ordered SnCl1.5Br0.5 (Cmcm) | r²SCANh | calculated electronic band gap: 3.6 eV